DFT results

the barium strontium hafnium oxide Ba2SrHf2O7 (I4/mmm, tetragonal) was studied in PBEsol, where its effective mass of electrons equals 0.50 m₀. Rb3Bi3Te2SSe3 (Cm, monoclinic) was studied in PBEsol, where its effective mass of electrons equals 0.16 m₀. AgAuInAlS2Se2 (C2, monoclinic) was studied in PBEsol+D3, where its effective mass of electrons equals 0.17 m₀. Within r2SCAN+D3(BJ)-ATM, rubidium hexachlorotellurate (I4/m, tetragonal) is found to have an effective mass of electrons of 0.61 m₀. CsKMnF2Cl4 (I-4m2, tetragonal) was studied in PBEsol, where its effective mass of electrons equals 1.14 m₀. Within HSE06, the cadmium cobalt tin selenide CdCoSnSe4 (I-4, tetragonal) (remark: not the ground state) is found to have an effective mass of electrons of 0.16 m₀. Within r2SCAN+D3(BJ)-ATM, KHCl2 (C2/c, monoclinic) is found to have an effective mass of electrons of 0.47 m₀. Within PBEsol, the strontium platinum oxide Sr2PtO4 (Imma, orthorhombic) is found to have an effective mass of electrons of 1.33 m₀. HfTiZr2S2Se6 (P1, triclinic) was studied in r2SCAN+D3(BJ) (remark: doubtful), where its effective mass of electrons equals 0.57 m₀. Within LDA, BaSrAuBi intermetallic (F-43m, cubic) is found to have an effective mass of electrons of 0.10 m₀. RbKZrF6 (P312) was studied in r2SCAN, where its effective mass of electrons equals 0.89 m₀. half-Heusler ZrPdGe was studied in LDA, where its effective mass of electrons equals 0.69 m₀. Sc4Se4TeS (C2/m, monoclinic) was studied in r2SCAN, where its effective mass of electrons equals 0.49 m₀. Within optB88-vdW, KZnAuSe2 (Cmme) is found to have an effective mass of electrons of 0.28 m₀. the magnesium mercury sulfide Mg3HgS4 (P-43m, cubic) was studied in PBEsol, where its effective mass of electrons equals 0.20 m₀. Cs2SeF2BrCl3 (Fmm2, orthorhombic) was studied in r2SCAN+D3(BJ)-ATM, where its effective mass of electrons equals 0.77 m₀. Ag2ZnGeSe2Te2 (C2, monoclinic) was studied in HSE06, where its effective mass of electrons equals 0.09 m₀. BaSr3H4As4 (Imm2) was studied in r2SCAN, where its effective mass of electrons equals 0.55 m₀. BaZrAs2O8 (P-3m1, trigonal) was studied in r2SCAN, where its effective mass of electrons equals 0.70 m₀. Na2CaSnSTe3 (Cm, monoclinic) was studied in vdW-DF, where its effective mass of electrons equals 0.44 m₀. the magnesium silver tin selenide MgAg2SnSe4 (I-42m, tetragonal) was studied in TPSS (remark: doubtful: the gap is so narrow that the bands may be inverted), where its effective mass of electrons equals 0.06 m₀. Within N12, K2ZnSiTe4 (I-42m, tetragonal) is found to have an effective mass of electrons of 0.37 m₀. Within r2SCAN, the lithium sodium silver selenide LiNaAg2Se2 (P-3m1, trigonal) is found to have an effective mass of electrons of 0.09 m₀. GaAlBAs3 (C222_1, orthorhombic) was studied in LDA, where its effective mass of electrons equals 0.30 m₀. Cs2PtCl2Br2 (Pmm2, orthorhombic) was studied in r2SCAN (remark: doubtful), where its effective mass of electrons equals 1.05 m₀. the copper zinc hafnium sulfide Cu2ZnHfS4 (I-42m, tetragonal) was studied in HSE06, where its effective mass of electrons equals 0.63 m₀. MgCd3S3Se (Cm, monoclinic) was studied in BEEF-vdW, where its effective mass of electrons equals 0.15 m₀. BeHgSn2As4 (I-42m) was studied in HSE06, where its effective mass of electrons equals 0.04 m₀. lithium hexafluorotantalate (C2/m, monoclinic) was studied in r2SCAN (remark: doubtful), where its effective mass of electrons equals 7.39 m₀. Within HISS, cesium hexafluoroosmate(V) (R-3m, rhombohedral) is found to have an effective mass of electrons of 6.06 m₀. Within PBEsol+D3, In2SbAsS6 (Pmn2_1, orthorhombic) is found to have an effective mass of electrons of 0.40 m₀. BiSeO (I4/mmm, tetragonal) was studied in PBEsol (remark: doubtful: the gap is so narrow that the bands may be inverted), where its effective mass of electrons equals 0.25 m₀.